r2SCAN's bands fitted to HSE06's (with spin-orbit coupling) run on Bi2SeS2 (R-3m, rhombohedral) finished: band gap of the bands used, in HSE06 with spin-orbit coupling = 0.68 eV
hybrid DFT (HSE06) run on CuNiMnO4 (Imma, orthorhombic) finished: free path beyond which half of the heat is carried at 300 K by the Boltzmann equation in HSE06 = 26.6 nm, share of the heat-carrying phonons' scattering that is by four-phonon collisions at 300 K by the Boltzmann equation in HSE06 = 10.6 %, rise in the lattice thermal conductivity in HSE06 at 300 K with one isotope of each element = 0.46 %